First-principles data

In2AsSb (Pmc2_1, No. 26) by DFT-HSE06 (remark: doubtful: it includes the strain energy of another functional's geometry) => heat of formation -0.27 eV atom⁻¹
cesium silver hafnium selenide (Cs2Ag2HfSe4) (C222, No. 21), neutral missing hafnium atom (v(Hf)), 36-site supercell, all Δμ = 0 relative to the elemental phases by r2SCAN-L (remark: doubtful: it includes the strain energy of another functional's geometry) => formation energy 6.69 eV